Calculated properties

compound & space group & functional & remark & energy of mixing ΔE_mix (reference states: InGa₆P₄Sb₃ and InGa₆N₄Sb₃, both in space group Cm) [meV/atom] \\
\hline
InGa6P2N2Sb3 & Cm & PBEsol & doubtful: the cell and its end members may not have kept one structure & 55.84 \\